crystal	space group	case	theory	result
Cu2Ga2TeS3	C2	-	DFT (r2SCAN)	average static dielectric constant 11.1; average polar phonon energy 37 meV; average phonon energy 24 meV
GdSeO3Cl	Pnma, no. 62	calculated at 300 K	DFT (r2SCAN)	cubic force at classical thermal amplitudes (% of harmonic) 16; percentage share of four-phonon interactions in the scattering of heat-conducting phonons 26; coherences' conductivity κC as a percentage of total lattice thermal conductivity 14